Computed values

formula  space group  system  functional  remark  result  measured
CaAgZn2  R-3m  -  r²SCAN+SOC  -  density of states within about 0.2 eV of the Fermi energy 0.429 states/eV per atom; ⟨v_F⟩ 8.126 10⁵ m/s  -
SnPb₃CGe₃  P3m1  -  SCAN  doubtful: it includes the strain energy of another functional's geometry  formation energy from the elements 0.61 eV per atom  -
barium strontium tungsten oxide (BaSr₂W₂O₉)  R3m  -  r²SCAN+D3(BJ)  doubtful  harmonic average of the effective mass of holes over crystal directions 1.579 mₑ  -
CuAuAgIn  I-4m2  -  DFT-PBEsol  -  volume per atom 16.5 Å3/atom  -
zinc hexafluorostannate  Fm-3m  -  LDA (VWN)  doubtful  harmonic average of the effective mass of holes over crystal directions 1.151 mₑ  -
magnesium aluminum boride (MgAl₂B₆)  R-3m  -  DFT-r2SCAN  -  bulk modulus B_0 189 GPa  -
Zr₂InN MAX phase  -  under biaxial strain of +0.75% in the (0001) plane  DFT-r2SCAN  -  lattice constant a 3.316 Å; lattice constant c 14.81 Å; mass per unit volume 7.330 g/cc; average nearest-neighbour interatomic distance 2.490 Å; smallest first-neighbour distance of nitrogen 2.281 Å; longest N–X distance (X = first-shell neighbor) 2.281 Å  unstrained Zr2InN (MAX phase, P63/mmc): a = 3.27, c = 14.83 Å; unstrained Zr2InN (P63/mmc): density 7.53 g/cm³ (theoretical density from lattice parameters)
Ti₃S₄Te₂  P3m1  -  DFT-r2SCAN  -  density of states within about 0.2 eV of the Fermi energy 0.355 states/eV per atom  -